Formula	Space group	System	Method	Remark	Result	measured
PdAu2F5	C2/m	+1% uniaxial strain along [100]	DFT (LDA)	doubtful	density of states within about 0.2 eV of the Fermi level 0.341 states/eV per atom	-
D022 titanium trialuminide	I4/mmm, tetragonal	-	DFT-PBEsol	-	density of states within about 0.2 eV of the Fermi level 0.438 states/eV per atom; mean Fermi velocity 4.659 10⁵ m/s; shear modulus (Hill average) 91.90 GPa; Young's modulus (Hill average) 216.3 GPa; elastic constant C11 201.5 GPa; elastic constant C12 90.03 GPa	shear modulus 93 GPa (tI8, polycrystal, average of single-crystal constants), Young's modulus 215 GPa, C11 217.7 GPa (tetragonal, single crystal), C12 57.7 GPa (tetragonal, single crystal)
PdRuV6	Pm-3, cubic	-	DFT (LDA)	-	density of states within about 0.2 eV of the Fermi level 0.900 states/eV per atom	-
Ag3CuAl2	Amm2	-	AM05	-	density of states within about 0.2 eV of the Fermi level 0.256 states/eV per atom	-